First-principles data

PBE run on double perovskite yttrium nickel manganite finished: volume = 11.0 Å³ per atom
r2SCAN+rVV10 run on Bi₂Ge₇Te₁₀ [Cm] finished: magnetic moment = 0.00 μB per atom
r2SCAN run on Ti₃CN [Imm2] finished: magnetic moment = 0.00 μB per atom
r2SCAN run on KZn₄P₃ [P4/mmm] finished: density = 4.08 g/cm³, energy above competing phases = 11 meV/atom, cohesive energy = 2.51 eV/atom
r2SCAN run on Ca₂PO₃N [Pnma] finished: density = 3.33 g/cm³, energy above competing phases = -21 meV/atom, cohesive energy = 5.63 eV/atom
r2SCAN+U run on Fe₃MoO₆ [R3] finished: largest atomic moment = 3.91 μB, magnetisation = 0.22 T
HSE06 run on Ra₃SnO₄(O₂) [Pmmm] finished: formation energy = -2.05 eV per atom
r2SCAN run on KGeOsO₅ [C2/c] finished: cohesive energy = 4.91 eV/atom